| Formula | Symmetry | System | Theory | Remark | CBM depth below vacuum [eV] |
|---|---|---|---|---|---|
| CuScOSe | P4/nmm | (001) surface, ending in half a plane of Cu over Se, from the bulk band edges | DFT (r2SCAN) | - | 3.61 |
| hexagonal Ga2CaAs2(10-11) surface | P63/mmc | outermost layer half a plane of CaGa2, subsurface Ga, from the bulk band edges | hybrid DFT (HSE06) | - | 2.87 |
| tetragonal BeAg2SiSe4(001) surface | I-4 | outermost layer half a plane of AgBe, subsurface 2 Se, from the bulk band edges | hybrid DFT (HSE06) | - | 4.10 |
| high-temperature LaBO3(001) surface | - | outermost layer 2 O, subsurface La, from the bulk band edges | DFT (r2SCAN) | - | 1.02 |
| tetragonal Ba3GeO5(001) surface | P4/ncc | outermost layer half a plane of Ba, subsurface O, from the bulk band edges | hybrid DFT (HSE06) | - | -2.15 |
| Ca3MoO6 | R-3 | (21-34) surface, ending in Ca over CaO3, from the bulk band edges | DFT (r2SCAN) | - | 2.59 |
| tetragonal ordered Hg0.25Cd0.75Te(001) surface | P-4m2 | outermost layer half a plane of Hg, subsurface Te, from the bulk band edges | r2SCAN+rVV10 | - | 4.51 |
| monoclinic ordered AgInTe0.5Se1.5(110) surface | C2 | outermost layer Se, subsurface In, from the bulk band edges | r2SCAN+rVV10 | - | 5.21 |
| CaRuO4 | Pbcn | (001) surface, ending in O over O and CaRu, from the bulk band edges | hybrid DFT (HSE06) | - | 5.28 |
| monoclinic Ni2Ge3O8(001) surface | C2/m | outermost layer half a plane of Ge, subsurface O, from the bulk band edges | hybrid DFT (HSE06) | - | 3.39 |
| trigonal Sn7Mg12Ba2(0001) surface | P-3 | outermost layer BaMg6Sn3, subsurface Sn, from the bulk band edges | hybrid DFT (HSE06) | - | 3.38 |
| orthorhombic TbLiO2(001) surface | Pnma | outermost layer Li, subsurface half a plane of O, O and Tb, from the bulk band edges | hybrid DFT (HSE06) | 4f levels left out | -0.31 |
| Ca3ZnO4 | P4/mmm | (111) surface, ending in CaO over CaO and ZnO, from the bulk band edges | hybrid DFT (HSE06) | - | 0.79 |
| orthorhombic CaHfO3 | Pnma | (001) surface, ending in 2 O over O, from the bulk band edges | DFT (r2SCAN) | - | 1.33 |
| orthorhombic ordered Sr0.75Ca0.25O(010) surface | Cmmm | outermost layer Sr2O2, subsurface SrCaO2, from the bulk band edges | hybrid DFT (HSE06) | - | -0.55 |
| monoclinic Ga2SrO4(100) surface | P21/c | outermost layer O, subsurface O and Ga, from the bulk band edges | DFT (r2SCAN) | - | 3.26 |
| orthorhombic SnCdAsP(110) surface | I212121 | outermost layer CdSnAs2, subsurface CdSnP2, from the bulk band edges | r2SCAN+rVV10 | - | 4.76 |
| trigonal Mo2WSe2S4(0001) surface | P3m1 | outermost layer Se, subsurface Mo, Se, S and Mo, from the bulk band edges | hybrid DFT (HSE06) | - | 4.37 |
| monoclinic Sn5Ti3S12(001) surface | Pm | outermost layer S, subsurface Sn, from the bulk band edges | hybrid DFT (HSE06) | - | 4.64 |
| tetragonal AlAgSiSe4(001) surface | I-4 | outermost layer half a plane of Al, subsurface 2 Se, from the bulk band edges | hybrid DFT (HSE06) | - | 3.39 |
| triclinic WFeMn2O6(001) surface | P1 | outermost layer Fe, subsurface 3 O, from the bulk band edges | r2SCAN+U | - | 3.07 |
| La3Au3Sb4 | I-43d | (100) surface, ending in half a plane of La2Au2 over 2 Sb, from the bulk band edges | hybrid DFT (HSE06) | - | 3.43 |
| thortveitite-type Mn2As2O7(001) surface | - | outermost layer half a plane of Mn, subsurface 2 O, from the bulk band edges | r2SCAN+U | - | 4.06 |
| orthorhombic TiLu2O5(001) surface | Pnma | outermost layer LuO, subsurface O, from the bulk band edges | hybrid DFT (HSE06) | - | 1.38 |